Ga4 In2 Mg1 (space group Cmmm, No. 65) | r2SCAN meta-GGA | C_abs/V of a small sphere in water (400–700 nm): 4.2 μm²/μm³ | C_abs/V of a small sphere in water (700–1350 nm): 1.1 μm²/μm³
Cu4 Ga3 La2 Sn1 (space group P-4m2, No. 115) | r2SCAN meta-GGA | C_abs/V of a small sphere in water (400–700 nm): 21 μm²/μm³ | C_abs/V of a small sphere in water (700–1350 nm): 6.3 μm²/μm³